With DFT-r2SCAN, we obtain for AgCo5S8 [No. 216] a local magnetic moment on Ag of -0.03 μ_B. Calculations on CsPa(AsO4)2 [No. 164] with DFT-r2SCAN yield an energy above hull (E_hull) of 0.0 meV/atom, a cohesive energy of 5.18 eV/atom, a density of 4.29 g/cm^3 and a SOC-corrected formation energy of -2.227 eV/atom. Calculations on Y3PdAu2 [P4/mmm] with DFT-r2SCAN yield a main component Vzz of the EFG tensor at Pd of -0.33 ×10²¹ V/m², an EFG asymmetry parameter η at the Pd site of 0.00, a magnitude of e²qQ/h at the Pd site of 5.31 MHz and a max. NQR freq. (Pd) of 1.59 MHz. Calculations on Nd2Ti2O5S2 [I4/mmm] with DFT-HSE06 (remark: 4f levels left out) yield a calculated energy gap of 2.03 eV. Calculations on Cu2Co3Mn3O16 [No. 8] with r²SCAN+U yield a magnetization of 0.29 T. Calculations on Sr2PaVS6 [No. 14] with DFT-r2SCAN yield a mean Sr Bader volume of 19.0 Å3, a mean Pa Bader volume of 18.4 Å3, a mean V Bader volume of 10.0 Å3 and a mean S Bader volume of 28.4 Å3. With DFT-r2SCAN, we obtain for NbMn4Ir [No. 216] an ε1 at 633 nm of 0.58 and an imaginary part of the dielectric constant at a wavelength of 633 nm of 35. With r²SCAN + spin-orbit coupling, we obtain for orthorhombic zinc metasilicate pyroxene a SOC-induced valence-band spin splitting of 0.00 meV, a spin-splitting parameter α of the valence band of 0.00 eV Å, a conduction-electron spin splitting of 0.00 meV and a coefficient α of the linear-in-k spin splitting in the conduction band of 0.00 eV Å. Calculations on SrLaCuSe2S [No. 63] with r²SCAN+rVV10 yield a mean Sr Bader volume of 19.4 Å3, a mean La Bader volume of 20.7 Å3, a mean Cu Bader volume of 14.8 Å3, a mean Se Bader volume of 33.2 Å3 and a mean S Bader volume of 27.5 Å3. Calculations on NdAgAs2 [Pnma] with DFT-r2SCAN yield a bare intraband plasma frequency ħω_p of 2.30 eV, a smallest principal Drude plasma energy ħω_p of 0.74 eV, an energy of the lowest-lying plasmon of 14.58 eV, a fraction of incident sunlight absorbed by an opaque specimen of 54 %, a luminous transmittance of a 10 nm thick film of 25 % and a spectral extent of optical hyperbolicity of 0.07 eV. Calculations on Er3Fe4Ge4 [No. 71] with DFT-r2SCAN yield an electronic density of states at the Fermi level N(EF) of 0.54 per eV per atom. Calculations on Ba2Pt2Ga [C2/c] with DFT-r2SCAN yield a Ba-5d N(EF) per eV per Ba atom of 0.19, a Pt-5d N(EF) per eV per Pt atom of 0.089, a Ga-4s N(EF) per eV per Ga atom of 0.020 and a Ga-4p N(EF) per eV per Ga atom of 0.32.